Calculated properties

rock-salt yttrium bismuthide [Fm-3m, cubic], V$_\text{Y}$[0] center, supercell of 32 atoms; PW91; density of states within about 0.4 eV of the Fermi energy: 0.293 states/eV per atom